DFT results

At the PBE0@PBE level, KNbO3 (Pm-3m) shows a calculated band gap Eg of 4.09 eV.